Computed values

crystal, space group, functional, net spin moment [Bohr magnetons per atom]
MgThF6, Fm-3m, PBE0, 0.0